DFT results

crystal; symmetry; system; measured; functional; net magnetic moment [μB per atom]
Bi2AlFeO6 (bismuth aluminum iron oxide); R3; -; -; DFT (PBEsol); 0.50
intermetallic Fe7Rh4Ni3; Pm; on the lattice of Fe7Co4Ni3; -; DFT (PBE); 1.38
Li2FeCuO4 (lithium iron copper oxide); I-4m2; -1.5% uniaxial strain along [001]; -; DFT (PBEsol); 0.47
Ni; Im-3m; -; Ni (bcc, Im-3m): saturation moment per atom = 0.52 μB (film, grown on GaAs(100), thickness up to 3.5 nm); DFT (PBEsol); 0.51